DFT results

HLE17 run on RaAlSiH (P3m1) finished: median of the energy distribution of optical transitions = 3.275 eV